First-principles data

Within r2SCAN meta-GGA, the (023) surface of Sc4AsS2 [Cmcm] is found to have a specific surface energy of 1.00 J m⁻².
Within r2SCAN meta-GGA, an interstitial H atom in Zr7N8 [P-1] is found to have an Eb of one added H atom of -0.38 eV, a relaxation volume Ω_rel of an interstitial hydrogen atom of 1.6 Å3 and a change in total magnetization of the cell upon insertion of one H atom of 0.00 μ_B.
Within RPBE, the (110) surface plane of LiPd2Sn [Fm-3m] is found to have a RPBE adsorption energy of C of 3.776 eV, a ΔE_CH3* (RPBE) of 1.27 eV and a relative adsorption energy Ead(C) − Ead(CH3) at the RPBE level of 2.50 eV.
Within r2SCAN meta-GGA, the (10-10) surface plane of MAX-phase Ti2GaN is found to have a DFT-r2SCAN CO adsorption energy of -1.557 eV.
Within r2SCAN meta-GGA, the (011) surface plane of LuVO4 [Cmcm] is found to have a specific surface energy of 0.87 J m⁻².
Within HSE06 hybrid DFT, Ca16Bi31AsO64 [Cm] is found to have a computed energy gap including spin-orbit interaction of 2.74 eV.
The (102) surface plane of Mg2HgZnSe4 [I-42m] was studied in r2SCAN+rVV10, where its specific surface energy equals 0.53 J m⁻².
Within r2SCAN meta-GGA, eta-carbide-type Zr4Pd2O is found to have an elongation of the Wulff shape of 1, a flatness of the minimum-surface-energy crystal shape of 1, an area-averaged γ of the equilibrium crystal shape (ECS) of 1.825 J m⁻², an E_form (5 nm NP) of -1.004 eV atom⁻¹ and a particle sphericity from the Wulff construction of 0.99.
A neutral vacancy on the Te sublattice in chalcopyrite CuInTe2 was studied in r2SCAN+rVV10, where its change in total supercell magnetisation on introducing a vacancy equals 0.00 μ_B.
Within r2SCAN meta-GGA, CuPSe [Pnma] is found to have a formation enthalpy of -0.18 eV atom⁻¹.
The (001) surface plane of AgMg2AlSe4 [I-42m] was studied in r2SCAN+rVV10, where its specific surface energy equals 0.75 J m⁻².
Within GGA-PBEsol, the (0001) surface plane of Pr2Ir3Al [P6_3/mmc] is found to have a specific surface energy of 1.73 J m⁻².
Within RPBE, the (10-14) surface plane of HfZrC2 [R-3m] is found to have a RPBE E_ads(H2O, molecular) of -0.36 eV.
Within r2SCAN+rVV10, CoNbO4 [I4_1md] is found to have a bulk modulus B of 245 GPa.
Bi2OS2 [P4/nmm] was studied in r2SCAN+rVV10, where its G equals 31 GPa and its E-modulus equals 82 GPa.
rhombohedral BiAlO3 [R3c] was studied in r2SCAN meta-GGA, where its formation enthalpy equals -2.27 eV atom⁻¹.
The (111) surface plane of Gd3InO6 [Ia-3] was studied in r2SCAN meta-GGA, where its specific surface energy equals 0.92 J m⁻².
Ag2Te2S [C2/m] was studied in r2SCAN+rVV10, where its atomic volume equals 26.8 Å³/atom.
Within r2SCAN meta-GGA, MnPd4 [I4/m] is found to have a formation enthalpy of -0.29 eV atom⁻¹.
Within an estimate of Ce³⁺'s light (r2SCAN+U ΔSCF and a learned potential's force constants, scaled to measurement), Sr2OI2 [Ibam] is found to have a predicted energy of the 5d–4f luminescence of Ce³⁺ of 2.69 eV.
GeSb2Te4 [R3m] (scheme: MBD-FI, parts: layers) was studied in HSE06 without dispersion (on r2SCAN+rVV10's structures), where its exfoliation energy per unit area from dispersion-uncorrected HSE06 equals 1.8 meV/Å².
The (10-12) surface of Pd3Au2Bi [P-3m1] was studied in r2SCAN meta-GGA, where its workfunction equals 4.73 eV.
Within r2SCAN+rVV10, the (110) surface plane of YHg [Pm-3m] is found to have a specific surface energy of 1.20 J m⁻².
Within r2SCAN meta-GGA, Bi5Al2O12 [C2/m] is found to have a mass density of 8.57 g/cm^3, a formation energy ΔEcp relative to the most competing phases of 76 meV atom⁻¹, an E_coh of 4.44 eV atom⁻¹ and an electronic density of states at the Fermi level N(EF) of 0.30 per eV per atom.